Simulation summary

r2SCAN run on Au(Al0.238Ga0.762)2 (space group Fm-3m, no. 225), chemically disordered alloy finished: ΔE_mix = 6.7 meV/atom, Ω (regular solution model) = 0.055 eV per shared site, mass density = 9.43 g/cm^3, relative volume deviation from Vegard's law = -0.8 %